Calculated properties

- (100)-oriented Au5 Bi1 S4 surface (P1̄), 8.1 Å film: HSE06 hybrid DFT theoretical smallest direct gap 1.625 eV
- Fe1 Pd4 Pt4 (C2/m): DFT (PBEsol) mean distance from Pt to its 12 nearest neighbours 2.746 Å
- (110)-oriented Ni4 Ru1 surface (I4/m), 7.9 Å film: PET-OMat-S (machine-learned potential) surface energy 2.4 J/m2
- C2 I1 K1 N2 (C2/m), neutral vacancy on the N sublattice, 24-atom cell: DFT (PBEsol) net spin moment of the cell 1 μB, largest spin moment on one atom 0.577 μB
- Al3 N5 Sc2 (Imm2), substitutional C on the N site (next to 4 Al), 1 in 25: DFT (PBEsol) net spin moment of the cell 1 μB, largest spin moment on one atom 0.394 μB
- Pb6 S5 Te1 (C2/m), neutral vacancy on the Pb sublattice (site 1 of 2), 36-atom cell, from the pure elements: r2SCAN+rVV10+SOC (remark: doubtful: it includes the strain energy of another functional's geometry) formation energy 2.2 eV
- (110)-oriented Au2 Ca1 Mg1 surface (P4/mmm), 9.7 Å film: r2SCAN+SOC work function 3.2 eV
- Ga1 In2 Mg6 (P6̄2m): PET-OMat-S (machine-learned potential) volume 22 Å³/atom
- (110)-oriented Ca1 Sr4 Te5 surface (I4/mmm), 6.6 Å film: DFT (PBEsol) ionization potential 4.7 eV
- (010)-oriented Al3 La2 Mg1 Pt2 surface (Cm), 8.7 Å film: DFT (PBEsol) surface energy 1.3 J/m2
- Y2TaNbO8 (Cm), Mo substituting for Ta, 1 in 4: r2SCAN+rVV10 net spin moment of the cell 1 μB, largest spin moment on one atom 0.504 μB
- F5 O1 Sn2 (C2/m), substitutional Br on the O site, 1 in 4: r2SCAN meta-GGA lattice constant a 9.339 Å, lattice constant b 6.982 Å, lattice constant c 8.628 Å, change in volume per atom 8.891 %
- Ag1 Ge1 Si2 Sr2 (Fmmm): r2SCAN+D3(BJ) density of states within about 0.4 eV of the Fermi level 0.190 states/eV per atom
- In7GaSe7S (Pm), neutral In vacancy (site 5 of 7), 32-atom cell, from the pure elements: r2SCAN+D3(BJ) formation energy 2.9 eV
- Ca1 Cs4 F5 (I4/m): DFT-LDA density of states within about 0.4 eV of the Fermi level 0.145 states/eV per atom
- Pd5 Si1 (Cmcm), substitutional Al on the Si site, 1 in 6: r2SCAN+rVV10 density of states within about 0.4 eV of the Fermi level 0.656 states/eV per atom